First-principles data

## Cu2EuSi2 [I4/mmm], (100) face, 4.0 Å film
DFT (PBEsol) results
E_vac − EF: 3.82 eV